Within HSE06, Rb$_{\mathrm{Sr}}$ in CrO$_6$Sr$_2$Ta in I4/m (1 in 8) (remark: not the ground state) is found to have a calculated width of the largest electronic gap close to E$_F$ of 3.342 eV, a calculated energy separation between the highest filled and lowest empty states of 0.000 eV, a net spin magnetic moment per cell of 11 Bohr magnetons and a max. atomic spin moment m$_s$ of 2.408 Bohr magnetons.

Se$_{\mathrm{As}}$ in As$_2$Ga$_4$InP$_3$ in I-4m2 (1 in 6) was studied in mTASK, where its calculated width of the largest electronic gap close to E$_F$ equals 1.883 eV and its calculated energy separation between the highest filled and lowest empty states equals 0.000 eV.

As$_4$BrKO$_6$ in P6/mmm was studied in HSE06, where its calculated width of the largest electronic gap close to E$_F$ equals 4.220 eV and its calculated energy separation between the highest filled and lowest empty states equals 4.220 eV.

Hf$_2$Se$_{10}$TiZr$_2$ in P3m1 was studied in sX-LDA, where its calculated width of the largest electronic gap close to E$_F$ equals 0.497 eV and its calculated energy separation between the highest filled and lowest empty states equals 0.497 eV.